{"compound": "Cu₃Al₂", "space_group": "No. 12", "system": "(001) surface plane, 5.2 Å film", "method": "PBEsol", "N(E) within ~0.2 eV of E_F [states/eV per atom]": 0.337}
{"compound": "LiAl₃", "system": "(100) thin film, about 10 Å thick, with In for the outermost Al", "method": "PBE", "remark": "doubtful", "z_max − z_min of the atomic positions [Å]": 8.833}
{"compound": "NaMo₃S₃", "space_group": "No. 176", "system": "Ag on the Na site, 1 in 4", "method": "AM05", "remark": "doubtful: it includes the strain energy of another functional's geometry", "substitution energy E_sub [eV]": 2.59}
{"compound": "Ga2AsSb", "space_group": "Pmc21", "system": "(010) surface, 7.3 Å film", "method": "PBE", "ionization potential [eV]": 4.46}
{"compound": "LiAlH₄", "space_group": "No. 35", "system": "under +0.75% of biaxial strain in the (110) plane", "method": "PBEsol", "computed largest spacing between adjacent energy levels near the Fermi level [eV]": 3.582, "computed energy gap between occupied and unoccupied states [eV]": 3.582}
{"compound": "KSbO3", "space_group": "R-3", "system": "(10-11) surface, 18.2 Å film", "method": "PBEsol+D3", "remark": "doubtful: it includes the strain energy of another functional's geometry", "surface energy [J/m²]": 0.99}
{"compound": "Heusler CrFe₂Al", "system": "neutral Cr-site vacancy, 32-atom cell", "method": "PBEsol", "total spin magnetic moment of the cell [μB]": 0.021, "largest local magnetic moment (spin contribution) [μB]": 0.007}
{"compound": "V₂O₅", "space_group": "No. 59", "system": "(010) surface plane, 17.4 Å film", "method": "LDA", "surface energy [J/m²]": 0.87}
{"compound": "Y₂BiO₂", "space_group": "No. 139", "method": "r2SCAN", "volume [Å³ per atom]": 20.2}
{"compound": "GaVC₂", "space_group": "No. 186", "method": "PBEsol", "remark": "without LO-TO splitting", "ω_max(Γ) [cm^-1]": 877}
{"compound": "GaAl₅P₄Sb₂", "space_group": "No. 8", "method": "PBEsol", "computed largest spacing between adjacent energy levels near the Fermi level [eV]": 0.252, "computed energy gap between occupied and unoccupied states [eV]": 0.252}
{"compound": "NiRhAs2Se6", "space_group": "C2", "method": "PBE", "remark": "doubtful: it includes the strain energy of another functional's geometry", "alloy formation enthalpy from the C2/m parent compounds NiAsSe₃ and RhAsSe₃ [meV per atom]": 12.41}
{"compound": "Ti2SiGe", "space_group": "C2/m", "system": "(100) surface, 4.3 Å film", "method": "LDA", "E_vac − E_F [eV]": 3.89}
{"compound": "InGaAs₂", "space_group": "No. 156", "system": "Ge on the As site (next to 1 Ga and 3 In), 1 in 18", "method": "PBEsol", "remark": "doubtful", "total spin magnetic moment of the cell [μB]": 0.498, "largest local magnetic moment (spin contribution) [μB]": 0.070}
{"compound": "wurtzite AlN", "system": "(10-10) surface plane, 5.4 Å film", "method": "PBE+rVV10L", "electron affinity (EA) [eV]": 3.27, "measured": "AlN (wurtzite, P63mc): electron affinity = 1.9 eV (298 K)"}
{"compound": "Al₂AsSb", "space_group": "No. 160", "method": "TPSS", "lowest optical phonon frequency at Γ (imaginary shown as negative) [cm^-1]": 58.67}